DFT results

When CuZn2AlS4 (I-42m) is calculated with r²SCAN, the rms displacement of S along c at 298 K is 0.088 angstrom and the S RMS displacement ⊥ c at 298 K is 0.088 angstrom. When chalcopyrite silver aluminum sulfide (I-42d, #122) is calculated with r²SCAN, the rms displacement of Ag along c at 298 K is 0.177 angstrom, the Ag RMS displacement ⊥ c at 298 K is 0.159 angstrom, the rms displacement of Al along c at 298 K is 0.101 angstrom, the Al RMS displacement ⊥ c at 298 K is 0.101 angstrom, the rms displacement of S along c at 298 K is 0.118 angstrom and the S RMS displacement ⊥ c at 298 K is 0.107 angstrom. We ran r²SCAN on cryolite-type sodium hexafluorogallate and found that its Na a-axis RMS displacement at 298 K is 0.124 angstrom, its rms displacement u_rms of Na along [010] at T = 298 K is 0.114 angstrom, its rms displacement of Na along c at 298 K is 0.138 angstrom, its Ga a-axis RMS displacement at 298 K is 0.087 angstrom, its rms displacement u_rms of Ga along [010] at T = 298 K is 0.082 angstrom and its rms displacement of Ga along c at 298 K is 0.088 angstrom. We ran r2SCAN+rVV10 on CsBeCrSe₃ (Cmcm, #63) and found that its Cs a-axis RMS displacement at 298 K is 0.117 angstrom, its rms displacement u_rms of Cs along [010] at T = 298 K is 0.123 angstrom, its rms displacement of Cs along c at 298 K is 0.160 angstrom, its Be a-axis RMS displacement at 298 K is 0.105 angstrom, its rms displacement u_rms of Be along [010] at T = 298 K is 0.114 angstrom and its rms displacement of Be along c at 298 K is 0.100 angstrom.